We ran DFT (r2SCAN) on a thin (101)-oriented layer of ZnPtTi4 (t ≈ 9 Å, outermost Ti atoms replaced with Hf) and found that its average DOS within approximately ±0.2 eV of the Fermi level is 0.869 states/eV per atom.
We ran hybrid DFT (HSE06) on N_{O} in Zr3C2O (C2/m, No. 12) (1/6 substitution) and found that its substitutional energy is 1.76 eV.
When full-Heusler AlFeCo2 is calculated with PBEsol+DMFT, the largest persistent d-electron local moment in the paramagnet is 2.542 Bohr magnetons and the largest instantaneous d-electron local moment is 2.760 Bohr magnetons.
When neutral Fe_{Ca} in FeCa6N5 (P6_3/mcm, No. 193) (supercell size: 24 atoms) is calculated with r2SCAN+rVV10, the electron spin polarization in an energy window around EF is 91.93 %, the cell spin magnetic moment is 10 Bohr magnetons and the maximum spin magnetic moment on a single atom is 3.109 Bohr magnetons.
We ran GAM on Al_{Si} in Rh2PuSi2 (I4/mmm, No. 139) (1/10 substitution) (remark: not the ground state) and found that its average DOS within approximately ±0.4 eV of the Fermi level is 1.484 states/eV per atom, its electron spin polarization in an energy window around EF is 70.96 %, its cell spin magnetic moment is 28.99 Bohr magnetons and its maximum spin magnetic moment on a single atom is 5.309 Bohr magnetons.
When the (001) surface of Hg3ZrSe2Br6 (P21/c) (20.3 Å film) is calculated with HSEsol, the ionization energy is 6.69 eV.
We ran OFR2 on neutral Zr_{Hf} in ZrHf2S4Se2 (P-3m1, No. 164) (36-atom cell, chemical potentials of the pure elements) (remark: doubtful: it includes the strain energy of another functional's geometry) and found that its formation energy is 0.04 eV.
We ran DFT (r2SCAN) on the (100) surface of Sc2MnRh3 (Cmmm) (8.7 Å film) and found that its work function Φ is 4.11 eV.